{"compound": "Si (silicon)", "system": "bismuth substitutional adjacent to a gallium substitutional, charge 0, atom: Bi with 3 Si at 2.61 Å and 1 Ga at 2.67 Å, part of the defect", "method": "PBEsol ΔSCF on r2SCAN geometries", "remark": "such values missed their lab check, which had only other elements; one k-point can split like atoms by about 0.3 eV; the frozen core may make Bi's shifts too large", "core-level Bi 4f binding-energy shift (relative to Bi on Si's site at charge +1) [eV]": -0.56}